DFT results

diamond cubic silicon (Fd-3m), Ga–Al complex (GaSi–AlSi), charge -1, spin 1/2, about C3v symmetry, nucleus: Si with 4 Si at 2.35 to 2.36 Å, 7.85 Å from the atom with the most spin, mean of 3 alike by DD-PBE0 on HSE06 geometries (remark: the isotropic part lacks core polarization) → isotropic ²⁹Si hyperfine coupling a -5.24 MHz, axial ²⁹Si hyperfine coupling b (A∥ = a + 2b) -1.36 MHz
β-silicon nitride (P63/m), Cr incorporated on the Si sublattice (CrSi), charge +1, spin 1/2, about Cs symmetry, nucleus: Si with 4 N at 1.72 to 1.76 Å, 3.11 Å from the atom with the most spin, mean of 2 alike by HSE06 (remark: the isotropic part lacks core polarization) → isotropic ²⁹Si hyperfine coupling a -3.09 MHz, axial ²⁹Si hyperfine coupling b (A∥ = a + 2b) -0.64 MHz
4H-silicon carbide (P63mc), Fe incorporated on the Si sublattice (FeSi), 4H polytype, charge +1, spin 3/2, on the hexagonal site of Si, about C3v symmetry, nucleus: Si with 4 C at 1.88 to 1.89 Å, 3.08 Å from the atom with the most spin, mean of 3 alike by PBEsol on HSE06 geometries (remark: the ground state is unsure; not a gapped ground state in this method; the isotropic part lacks core polarization) → isotropic ²⁹Si hyperfine coupling a -1.53 MHz, axial ²⁹Si hyperfine coupling b (A∥ = a + 2b) -1.00 MHz